First-principles data

r2SCAN gives Ba5Cu42P10 (No. 123) a density of 7.09 g/cm³, an energy above competing phases of 9 meV/atom, a cohesive energy of 3.93 eV/atom and a states at Fermi level of 0.29 per eV per atom.